trigonal Mg6SrBa2N6 (space group P-31m, #162)
functional: r2SCAN
electron effective mass: 0.52 electron masses

trigonal MgCa2Te3 (space group P-3m1, #164)
functional: LDA
electron effective mass: 0.35 electron masses

BeCdSi2P4 (space group I-4)
functional: r2SCAN
electron effective mass: 0.34 electron masses

tetragonal AlAgCa2S4 (space group I-42m, #121)
functional: PBEsol
electron effective mass: 0.28 electron masses

tetragonal TaNaKRbSe4 (space group I-4, #82)
functional: r2SCAN+D3(BJ)-ATM
electron effective mass: 1.14 electron masses

ZnIn2GeO6 (space group R3)
functional: PBEsol
electron effective mass: 0.18 electron masses

tetragonal AlAu2BSe4 (space group I-4, #82)
functional: AM05
electron effective mass: 0.07 electron masses

rhombohedral KO3At (space group R3c, #161)
functional: TASK
electron effective mass: 0.34 electron masses

SrPbAlNbO6 (space group F-43m)
functional: r2SCAN
remark: doubtful
electron effective mass: 1.11 electron masses

trigonal Sn3Ge2S10 (space group P-3m1, #164)
functional: rVV10
electron effective mass: 0.53 electron masses

orthorhombic MoSnCu6Se4S4 (space group Imm2, #44)
functional: HSE06
electron effective mass: 0.21 electron masses

monoclinic LiNa2O3 (space group Cm, #8)
functional: LDA
electron effective mass: 0.67 electron masses